Computed values

At the HSE level, La24Al7MoO48 [No. 8] shows a formation energy per atom of -3.4 eV/atom.